DFT results

| compound | space group | method | lowest optical phonon at the zone centre (negative if imaginary) [cm⁻¹] |
|---|---|---|---|
| PdInSn | F4̄3m | HSE03 | 124.3 |